Simulation summary

DFT-HSE06 predicts that the Ge vacancy in quartz-type GeO2 (net magnetization 1 μB (q = -3), 0 μB (q = -4)) (remark: one charge is never the lowest (negative U); an unsure charge correction; one vibration describes it poorly; such values missed their lab check) has an effective phonon energy ħΩ in charge state -3, along the -3/-4 configuration coordinate of 16 meV, a Huang–Rhys S of the final charge state -4 after a vertical transition at the geometry of charge state -3 of 47 and an effective phonon energy ħΩ in charge state -4, along the -3/-4 configuration coordinate of 27 meV.

DD-r2SCAN predicts that Sr substituting for La in rhombohedral AlLaO3 (net magnetization 2 μB (q = +1), 1 μB (q = 0)) (remark: such values missed their lab check) has an effective phonon energy ħΩ in charge state +1, along the +1/0 configuration coordinate of 27 meV, an E(q = 0, R_eq of q = +1) − E(q = 0, R_eq of q = 0) of 1.14 eV, a Huang–Rhys S of the final charge state 0 after a vertical transition at the geometry of charge state +1 of 30, an effective phonon energy ħΩ in charge state 0, along the +1/0 configuration coordinate of 32 meV and a photoluminescence linewidth at 0 K for recombination of a conduction-band electron with the defect in charge state +1 of 0.55 eV.

DFT-HSE06 gives Ni on La's site in hexagonal La2O3 (P-3m1) (net spin 6 μB at charge +3 and 5 μB at charge +2) (remark: the same atoms are lower as another defect; the spin is unsure; such values missed their lab check) an effective phonon energy ħΩ in charge state +3, along the +3/+2 configuration coordinate of 22 meV, an E(q = +2, R_eq of q = +3) − E(q = +2, R_eq of q = +2) of 1.10 eV, a Huang–Rhys S of the final charge state +2 after a vertical transition at the geometry of charge state +3 of 37, an effective phonon energy ħΩ in charge state +2, along the +3/+2 configuration coordinate of 25 meV and a photoluminescence linewidth at 0 K for recombination of a conduction-band electron with the defect in charge state +3 of 0.46 eV.

DFT-HSE06 predicts that the Ti vacancy in anatase TiO2 (net magnetization 1 μB (q = -3), 0 μB (q = -4)) (remark: one charge is never the lowest (negative U); such values missed their lab check) has an effective phonon energy ħΩ in charge state -3, along the -3/-4 configuration coordinate of 42 meV, an E(q = -4, R_eq of q = -3) − E(q = -4, R_eq of q = -4) of 1.65 eV, a Huang–Rhys S of the final charge state -4 after a vertical transition at the geometry of charge state -3 of 30, an effective phonon energy ħΩ in charge state -4, along the -3/-4 configuration coordinate of 51 meV and a photoluminescence linewidth at 0 K for recombination of a conduction-band electron with the defect in charge state -3 of 0.69 eV.

DFT-HSE06 predicts that the Zn vacancy in zincblende ZnTe (net magnetization 0 μB (q = 0), 1 μB (q = -1)) (remark: the spin is unsure; one vibration describes it poorly; such values missed their lab check) has an effective phonon energy ħΩ in charge state 0, along the 0/-1 configuration coordinate of 15 meV, a Huang–Rhys S of the final charge state -1 after a vertical transition at the geometry of charge state 0 of 92, an effective phonon energy ħΩ in charge state -1, along the 0/-1 configuration coordinate of 16 meV and a photoluminescence linewidth at 0 K for recombination of a conduction-band electron with the defect in charge state 0 of 0.23 eV.

DD-r2SCAN gives Y substituting for Zr in ZrSiO4 (I41/amd, no. 141) (net magnetization 2 μB (q = +1), 1 μB (q = 0)) (remark: such values missed their lab check) an effective phonon energy ħΩ in charge state +1, along the +1/0 configuration coordinate of 37 meV, an E(q = 0, R_eq of q = +1) − E(q = 0, R_eq of q = 0) of 1.46 eV, a Huang–Rhys S of the final charge state 0 after a vertical transition at the geometry of charge state +1 of 30, an effective phonon energy ħΩ in charge state 0, along the +1/0 configuration coordinate of 43 meV and a photoluminescence linewidth at 0 K for recombination of a conduction-band electron with the defect in charge state +1 of 0.65 eV.

HISS predicts that C substituting for Al in wurtzite AlN (P63mc, no. 186) (net magnetization 1 μB (q = +2), 0 μB (q = +1)) (remark: one vibration describes it poorly; such values missed their lab check) has an effective phonon energy ħΩ in charge state +2, along the +2/+1 configuration coordinate of 53 meV, a Huang–Rhys S of the final charge state +1 after a vertical transition at the geometry of charge state +2 of 17, an effective phonon energy ħΩ in charge state +1, along the +2/+1 configuration coordinate of 81 meV and a photoluminescence linewidth at 0 K for recombination of a conduction-band electron with the defect in charge state +2 of 0.40 eV.

DFT-HSE06 gives Al substituting for Hf paired with Al substituting for Hf in baddeleyite-type HfO2 (net magnetization 2 μB (q = +2), 1 μB (q = +1)) (remark: the same atoms are lower as another defect; such values missed their lab check) an effective phonon energy ħΩ in charge state +2, along the +2/+1 configuration coordinate of 30 meV, an E(q = +1, R_eq of q = +2) − E(q = +1, R_eq of q = +1) of 1.45 eV, a Huang–Rhys S of the final charge state +1 after a vertical transition at the geometry of charge state +2 of 41, an effective phonon energy ħΩ in charge state +1, along the +2/+1 configuration coordinate of 31 meV and a photoluminescence linewidth at 0 K for recombination of a conduction-band electron with the defect in charge state +2 of 0.54 eV.

DD-r2SCAN gives a substitutional Ga dopant paired with a substitutional Al dopant in diamond-cubic Ge (net magnetization 1 μB (q = -1), 0 μB (q = -2)) (remark: the pair isn't bound at some charges; such values missed their lab check) an effective phonon energy ħΩ in charge state -1, along the -1/-2 configuration coordinate of 11 meV, an E(q = -2, R_eq of q = -1) − E(q = -2, R_eq of q = -2) of 0.13 eV, a Huang–Rhys S of the final charge state -2 after a vertical transition at the geometry of charge state -1 of 6.8, an effective phonon energy ħΩ in charge state -2, along the -1/-2 configuration coordinate of 19 meV and a photoluminescence linewidth at 0 K for recombination of a conduction-band electron with the defect in charge state -1 of 0.14 eV.

DFT-HSE06 predicts that La on Hf's site in HfZrO4 (Pc) (net spin 1 μB at charge 0 and 0 μB at charge -1) (remark: the same atoms are lower as another defect; such values missed their lab check) has an effective phonon energy ħΩ in charge state 0, along the 0/-1 configuration coordinate of 28 meV, an E(q = -1, R_eq of q = 0) − E(q = -1, R_eq of q = -1) of 1.44 eV, a Huang–Rhys S of the final charge state -1 after a vertical transition at the geometry of charge state 0 of 42, an effective phonon energy ħΩ in charge state -1, along the 0/-1 configuration coordinate of 30 meV and a photoluminescence linewidth at 0 K for recombination of a conduction-band electron with the defect in charge state 0 of 0.60 eV.

HISS gives interstitial H paired with Al substituting for Si in alpha-quartz SiO2 (net magnetization 1 μB (q = +1), 0 μB (q = 0)) (remark: such values missed their lab check) an effective phonon energy ħΩ in charge state +1, along the +1/0 configuration coordinate of 46 meV, an E(q = 0, R_eq of q = +1) − E(q = 0, R_eq of q = 0) of 1.74 eV, a Huang–Rhys S of the final charge state 0 after a vertical transition at the geometry of charge state +1 of 27, an effective phonon energy ħΩ in charge state 0, along the +1/0 configuration coordinate of 59 meV and a photoluminescence linewidth at 0 K for recombination of a conduction-band electron with the defect in charge state +1 of 0.81 eV.

DFT-r2SCAN predicts that Li on Ga's site next to interstitial F in wurtzite GaN (P63mc) (net spin 1 μB at charge 0 and 0 μB at charge -1) (remark: the same atoms are lower as another defect; such values missed their lab check) has an effective phonon energy ħΩ in charge state 0, along the 0/-1 configuration coordinate of 31 meV, an E(q = -1, R_eq of q = 0) − E(q = -1, R_eq of q = -1) of 0.61 eV, a Huang–Rhys S of the final charge state -1 after a vertical transition at the geometry of charge state 0 of 14, an effective phonon energy ħΩ in charge state -1, along the 0/-1 configuration coordinate of 39 meV and a photoluminescence linewidth at 0 K for recombination of a conduction-band electron with the defect in charge state 0 of 0.42 eV.

DFT-HSE06 predicts that N substituting for O in HfSiO4 (I41/amd, no. 141) (net magnetization 1 μB (q = +4), 2 μB (q = +3)) (remark: it has rearranged away from the named sites; the same atoms are lower as another defect; one charge is never the lowest (negative U); the spin is unsure; one vibration describes it poorly; such values missed their lab check) has an effective phonon energy ħΩ in charge state +4, along the +4/+3 configuration coordinate of 61 meV, a Huang–Rhys S of the final charge state +3 after a vertical transition at the geometry of charge state +4 of 7.3, an effective phonon energy ħΩ in charge state +3, along the +4/+3 configuration coordinate of 53 meV and a photoluminescence linewidth at 0 K for recombination of a conduction-band electron with the defect in charge state +4 of 0.42 eV.

DFT-HSE06 gives Cu substituting for Cd in zincblende CdTe (F-43m, no. 216) (net magnetization 1 μB (q = 0), 0 μB (q = -1)) (remark: such values missed their lab check) an effective phonon energy ħΩ in charge state 0, along the 0/-1 configuration coordinate of 8 meV, an E(q = -1, R_eq of q = 0) − E(q = -1, R_eq of q = -1) of 0.12 eV, a Huang–Rhys S of the final charge state -1 after a vertical transition at the geometry of charge state 0 of 11, an effective phonon energy ħΩ in charge state -1, along the 0/-1 configuration coordinate of 9 meV and a photoluminescence linewidth at 0 K for recombination of a conduction-band electron with the defect in charge state 0 of 0.09 eV.

DFT-r2SCAN predicts that P substituting for S in zincblende ZnS (F-43m, no. 216) (net magnetization 1 μB (q = +2), 0 μB (q = +1)) (remark: one charge is never the lowest (negative U); the spin is unsure; one charge would lose its carrier to a band; such values missed their lab check) has an effective phonon energy ħΩ in charge state +2, along the +2/+1 configuration coordinate of 11 meV, an E(q = +1, R_eq of q = +2) − E(q = +1, R_eq of q = +1) of 0.54 eV, a Huang–Rhys S of the final charge state +1 after a vertical transition at the geometry of charge state +2 of 28, an effective phonon energy ħΩ in charge state +1, along the +2/+1 configuration coordinate of 17 meV and a photoluminescence linewidth at 0 K for recombination of a conduction-band electron with the defect in charge state +2 of 0.26 eV.

DFT-r2SCAN predicts that an O interstitial in cubic Y2O3 (Ia-3, no. 206) (net magnetization 1 μB (q = -1), 0 μB (q = -2)) (remark: one charge is never the lowest (negative U); such values missed their lab check) has an effective phonon energy ħΩ in charge state -1, along the -1/-2 configuration coordinate of 28 meV, an E(q = -2, R_eq of q = -1) − E(q = -2, R_eq of q = -2) of 1.43 eV, a Huang–Rhys S of the final charge state -2 after a vertical transition at the geometry of charge state -1 of 37, an effective phonon energy ħΩ in charge state -2, along the -1/-2 configuration coordinate of 34 meV and a photoluminescence linewidth at 0 K for recombination of a conduction-band electron with the defect in charge state -1 of 0.61 eV.

DFT-HSE06 gives a vacancy of O in α-SnO (P4/nmm) (net spin 1 μB at charge +1 and 0 μB at charge 0) (remark: one charge is never the lowest (negative U); such values missed their lab check) an effective phonon energy ħΩ in charge state +1, along the +1/0 configuration coordinate of 15 meV, an E(q = 0, R_eq of q = +1) − E(q = 0, R_eq of q = 0) of 0.49 eV, a Huang–Rhys S of the final charge state 0 after a vertical transition at the geometry of charge state +1 of 23 and an effective phonon energy ħΩ in charge state 0, along the +1/0 configuration coordinate of 17 meV.

HISS gives Na on Ca's site in CaF2 (Fm-3m) (net spin 1 μB at charge 0 and 0 μB at charge -1) (remark: such values missed their lab check) an effective phonon energy ħΩ in charge state 0, along the 0/-1 configuration coordinate of 46 meV, an E(q = -1, R_eq of q = 0) − E(q = -1, R_eq of q = -1) of 3.67 eV, a Huang–Rhys S of the final charge state -1 after a vertical transition at the geometry of charge state 0 of 99, an effective phonon energy ħΩ in charge state -1, along the 0/-1 configuration coordinate of 35 meV and a photoluminescence linewidth at 0 K for recombination of a conduction-band electron with the defect in charge state 0 of 1.02 eV.

DD-r2SCAN gives an O interstitial in monoclinic ZrO2 (P21/c, no. 14) (net magnetization 1 μB (q = +1), 0 μB (q = 0)) (remark: one charge is never the lowest (negative U); one vibration describes it poorly; such values missed their lab check) an effective phonon energy ħΩ in charge state +1, along the +1/0 configuration coordinate of 26 meV, a Huang–Rhys S of the final charge state 0 after a vertical transition at the geometry of charge state +1 of 51, an effective phonon energy ħΩ in charge state 0, along the +1/0 configuration coordinate of 33 meV and a photoluminescence linewidth at 0 K for recombination of a conduction-band electron with the defect in charge state +1 of 0.43 eV.

DD-r2SCAN gives the As vacancy paired with O substituting for As in zincblende GaAs (spin-polarized, total moment 1 μB at charge state +1 and 0 μB at charge state 0, not the lowest-energy structure but a metastable one at charge state +1) (remark: one charge is never the lowest (negative U); one vibration describes it poorly; such values missed their lab check) an effective phonon energy ħΩ in charge state +1, along the +1/0 configuration coordinate of 9 meV, a Huang–Rhys S of the final charge state 0 after a vertical transition at the geometry of charge state +1 of 31 and an effective phonon energy ħΩ in charge state 0, along the +1/0 configuration coordinate of 10 meV.